EAM (force field) run on Cu8Al(100) surface [I4/mmm], 7.6 Å film finished: surface energy γ = 1.50 J/m2
r²SCAN run on Hf8Si(100) surface [I4/mmm], 18.6 Å film finished: surface energy γ = 2.03 J/m2
PBEsol run on InAl2P2Sb [I-4m2], (100) surface, 8.2 Å film finished: surface energy γ = 0.70 J/m2
r²SCAN run on Pd7In(100) surface [I4/mmm], 5.9 Å film finished: surface energy γ = 1.64 J/m2
BEEF-vdW run on MgHg4Se5(100) surface [I-4m2], 8.7 Å film (remark: doubtful: it includes the strain energy of another functional's geometry) finished: surface energy γ = 0.22 J/m2
SevenNet-0 (machine-learned potential) run on Y2SiSe [R-3m], (11-20) surface, 10.1 Å film finished: surface energy γ = 1.11 J/m2
SevenNet-0 (machine-learned potential) run on Mg7In2 [P-31m], (10-10) surface, 9.5 Å film finished: surface energy γ = 0.51 J/m2
HSE06 run on CaAu2GaGe [P4/nmm], (100) surface, 8.6 Å film (remark: doubtful: it includes the strain energy of another functional's geometry) finished: surface energy γ = 0.86 J/m2
MACE-MPA-0 (machine-learned potential) run on HfTi2GeO8(010) surface [Immm], 9.7 Å film finished: surface energy γ = 0.83 J/m2
PET-OMAD-S (machine-learned potential) run on RuGeSi(100) surface [P4/nmm], 10.2 Å film finished: surface energy γ = 1.27 J/m2
PET-OMAD-S (machine-learned potential) run on VIr2Zn(110) surface [P4/mmm], 5.9 Å film finished: surface energy γ = 2.66 J/m2
LDA run on YGeS [P4/nmm], (101) surface, 10.3 Å film (remark: doubtful: it includes the strain energy of another functional's geometry) finished: surface energy γ = 1.06 J/m2